First-principles data

r2SCAN meta-GGA predicts that GaAl3N3P in Amm2 has a V/N of 12.7 Å³/atom.
r2SCAN meta-GGA predicts that the tungsten aluminum boride W8AlB3 in P422 has a V/N of 13.0 Å³/atom.
DFT-LDA predicts that KBC in P63/mmc has a V/N of 11.0 Å³/atom.
GFN1-xTB (tight binding) gives the indium gallium aluminum phosphide InGaAl2P4 in P-4m2 a V/N of 22.7 Å³/atom.
MS-B86bl predicts that ZrRhPtAu in Pmmm has a V/N of 16.2 Å³/atom.
r2SCAN meta-GGA predicts that MgZn3Si4O12 in C2 has a V/N of 13.9 Å³/atom.
HSE06 hybrid DFT predicts that Hg3TeS2 in C2 has a V/N of 30.9 Å³/atom.
r2SCAN meta-GGA gives SiGeN2O in P21 a V/N of 12.8 Å³/atom.